Calculated properties

compound & symmetry & method & remark & formation energy [eV per atom] \\
\hline
Si3Te4 & C2/m, No. 12 & DFT (PBEsol) & - & 0.07 \\
Hf6FeAs2 & P-62m & mBEEF & - & -0.64 \\
RbKAu2S2 & Amm2, No. 38 & SevenNet-0 (machine-learned potential) & - & -0.78 \\
Sr2SbSnP & P21/m, No. 11 & PET-OMat-S (machine-learned potential) & - & -0.78 \\
β-AgGaO2 & - & r2SCAN+rVV10 & doubtful: it includes the strain energy of another functional's geometry & -1.36 \\
CoPtNi2Al2 & P4mm, No. 99 & SOGGA & doubtful: it includes the strain energy of another functional's geometry & -0.44 \\
Pt3TeSe4S & Cm, No. 8 & PET-OMat-S (machine-learned potential) & doubtful: it includes the strain energy of another functional's geometry & -0.37 \\
Ti6IrCo & I4/mmm & HSE06 hybrid DFT & doubtful: it includes the strain energy of another functional's geometry & -0.42 \\